DFT results

amorphous Ge19Te42S39 was studied in r2SCAN+rVV10 (remark: a learned potential made the glass; the alloy has partly unmixed), where its harmonic vibrational heat capacity per unit mass at 100 K equals 0.203 J g⁻¹ K⁻¹, its harmonic vibrational heat capacity per unit mass at 150 K equals 0.243 J g⁻¹ K⁻¹, its harmonic vibrational heat capacity per unit mass at 200 K equals 0.266 J g⁻¹ K⁻¹, its harmonic vibrational heat capacity per unit mass at 250 K equals 0.280 J g⁻¹ K⁻¹, its harmonic vibrational heat capacity per unit mass at 300 K equals 0.289 J g⁻¹ K⁻¹ and its harmonic vibrational heat capacity per unit mass at 400 K equals 0.298 J g⁻¹ K⁻¹.

Within r2SCAN+rVV10, amorphous Hf66Ta17Zr17 oxide (remark: a learned potential made the glass) is found to have a harmonic vibrational heat capacity per unit mass at 500 K of 0.346 J g⁻¹ K⁻¹ and a harmonic vibrational heat capacity per unit mass at 600 K of 0.358 J g⁻¹ K⁻¹.